Simulation summary

An O atom (bonded to 1 In, 1 Ga and 2 Zn; 2.48 Å from the defect) at interstitial H (charge -1; as H on metal; nearest metals Zn at 1.7 Å, In at 1.8 Å, Zn at 2.8 Å, In at 2.8 Å and Ga at 2.9 Å) in am-InGaZnO$_4$ was studied in r2SCAN (remark: not checked against measurements; a learned potential made the glass; usually not the lowest form at this charge; without the cell's charged background, about 0.2 eV higher per unit of positive charge; with the core hole its sign may differ), where its O 1s XPS binding energy shift (initial-state approximation) referenced to the mean of all O sites in the defect-free film equals -0.01 eV and its change in the atom's initial-state O 1s binding energy on introducing the defect equals -0.23 eV.